* vacancy-compensated Hf-doped Zn0.67Mg0.33O in the layered hexagonal phase, kept flat, with 4.17% Hf and 4.17% vacancies per cation site, zero pressure, one Zn28Mg16Hf2O48 SQS: r2SCAN+rVV10 effective coordination of Zn atoms 4.5, average bond length of Zn 2.030 Å, effective coordination of Mg atoms 4.6, average bond length of Mg 2.022 Å, effective coordination of Hf atoms 4.7, average bond length of Hf 2.012 Å
* Zr grain-boundary diffusion in fcc Cu along the Σ5 (210)[001] symmetric tilt boundary: r2SCAN (remark: this method missed its lab check) [001] diffusion activation energy, migration plus any defect formation 1.67 eV, [1-20] diffusion activation energy, migration plus any defect formation 2.03 eV
* elementary step CH3OH* + O* ⟶ CH3O* + OH* on O-precovered Ru(10-15) at 8.9 O per nm², cell cross-section 1.35 nm^2: r2SCAN+rVV10//rev-vdW-DF2 (remark: the same calculation in rev-vdW-DF2 missed its lab check on clean surfaces' barriers; the layer rearranges into a higher form than its reference, and a lower one may exist; the search may have missed a lower arrangement of the layer) reverse activation energy relative to the separately adsorbed products 0.39 eV, coverage-induced shift of the transition-state energy from its clean-surface value, both relative to the gas phase 0.78 eV
* gas-phase dissociation LaEt3⁻ → LaEt2⁻ (rearranged) + C2H5: ωB97M-V//ωB97X-D3(BJ) (remark: not checked against measurements) D(0 K) 2.28 eV
* boron-doped diamond (Fd-3m, 3.12% of C sites substituted, 5.5×10²¹ cm⁻³), periodically doped with neutral impurities, r2SCAN cell parameters from before doping, excluding SOC: TASK on r2SCAN geometries (remark: not checked against measurements) rigid-band EV − EF of the undoped host at the same hole density 0.920 eV, Fermi-level density of states N(EF) for the same number of holes in rigid host bands 9.8e+21 per eV per cm³
* bare (0001)-oriented β-Si3N4 surface, N atom (bonded to C and W) of intact adsorbed W(NtBu)2(NMe2)2, adsorbed at an areal density of 0.67/nm²: r2SCAN on r2SCAN+rVV10 geometries (remark: the surface is metastable, as it has a lower form; partly dissociated, with a bond stretched by over 18%; less sure, as electrons probably drifted into a level that the hole pulls down) net Bader charge of the core-ionized nitrogen atom, core-hole charge included -1.04 e, increase in the adsorbate's Bader electron population with the core hole (an overestimate of the charge transfer) 0.43
* cubic La2O3 (Ia-3), Mg_La defect, Wyckoff 8a site with 6 O neighbours, mean distance 2.45 Å, chemical potentials set to the elemental phases: r2SCAN with HSE06 band edges (remark: not checked against measurements) formation energy with the Fermi level at midgap 4.36 eV, ground-state defect charge for EF − EV = Eg/2 -1 e
* Si (Fd-3m), interstitial Ge at the 30° Shockley partial, Burgers vector 1/6⟨112⟩, line along ⟨110⟩, glide plane (111), core structure: glide set, with its core atoms paired along the line, one defect per 15.4 Å of line: HSE06 on r2SCAN geometries (remark: the same calculation in r2SCAN missed its lab check) binding energy to the dislocation (positive = attractive) at a Fermi level 0.16 eV above the VBM 1.23 eV, binding energy to the dislocation (positive = attractive) at a Fermi level 1.11 eV above the VBM 1.75 eV
* GaSb, Be_Ga-V_Sb associate, charge 0, Cs symmetry, local vibrational mode: the highest of 3: r2SCAN harmonic vibrational wavenumber 513 cm-1, harmonic vibrational frequency (64-site supercell, single k-point) 516 cm-1
* Si0.5Ge0.5(100)-(2×1):Cl with one Cl per dimer atom, surface Si atom (bonded to Cl and Si, and to 2 O of the adsorbate; 1.6 Å below the adsorbate-free surface's top heavy atom) beside reacted RuO4 (split into O2Ru (on Ge and Si), O (on Ge and Si) and O (on Si)), adsorbed at an areal density of 0.82/nm²: HSE06 ΔSCF on r2SCAN+rVV10 geometries (remark: its lab check passed, but had no case like this; one random arrangement of the alloy; other products may be lower) Si 2p3/2 BE (vs. E_vac of the adsorbate-free surface, one-point calibration to experiment) 107.31 eV, Si 2p3/2 binding energy shift relative to the substrate peak 1.88 eV
* luzonite Ga3AlAs4 (P-43m), Mo on Ga's site, an ordered alloy: HSE06 shortest Mo–As separation, defect charge +1 2.47 Å, Mo displacement from the ideal lattice site, charge state +1 0.02 Å, shortest Mo–As separation, defect charge 0 2.46 Å, Mo displacement from the ideal lattice site, charge state 0 0.01 Å, shortest Mo–As separation, defect charge -1 2.53 Å, Mo displacement from the ideal lattice site, charge state -1 0.06 Å
* TaCl5 adsorption on chlorinated monoclinic HfO2(-111) bearing 2.3 μ1-Cl and 6.9 μ2-Cl per nm², coverage 0.76 × 10¹⁴ cm⁻², molecular state: r2SCAN+rVV10 total Bader charge summed over the adsorbate atoms, net of nuclear charge -0.06 e, adsorption-induced change in vacuum level, ΔE_vac 0.40 eV
* CH3CH(CH3)OH* dissociating to CH3C(CH3)OH* + H* on Ir(111) at 2.5 Me-amd/nm², 1.61 nm² cell, Me-amd: N,N'-dimethylacetamidinate: rev-vdW-DF2 (remark: this method missed its lab check on clean surfaces' barriers; any barrier to entering the layer is left out) ETS − E(gas-phase reactant) 0.23 eV
* TiN (Fm-3m), unsupported Ø 0.63 nm nanowire with [111] axial orientation, made, longitudinal transport at 300 K, one 24-atom Ti12N12 unit per period: RPBE on rescaled r2SCAN geometries (remark: not checked against measurements) ballistic conductance 1.46 G₀, area-normalized ballistic conductance 0.358 ×10¹⁵ S/m², Sharvin conductance per unit area relative to the bulk value 0.278, (σ/τ)/(σ/τ)_bulk at equal constant τ 0.0921, majority-spin fraction of the ballistic conductance 36 %
* W(NtBu)2(NMe2)2 adsorbed on bare β-Ga2O3(010), coverage 0.49 × 10¹⁴ cm⁻², molecular state: rev-vdW-DF2//r2SCAN+rVV10 (remark: not checked against measurements; the surface is metastable, as it has a lower form) adsorption energy (negative if bound) -3.73 eV
* nonpolar orthorhombic Pbcn polymorph of Hf0.5Zr0.5O2 at cation fractions of 6.25% Al and 6.25% Ta, on a (001) polar-phase template at 0% epitaxial strain, in its own energetically favored orientation, one Hf14Zr14Al2Ta2O64 quasirandom configuration: r2SCAN+rVV10 effective coordination of Al atoms 5.9, average bond length of Al 1.970 Å, effective coordination of Hf atoms 5.8, average bond length of Hf 2.091 Å, effective coordination of Zr atoms 5.8, average bond length of Zr 2.109 Å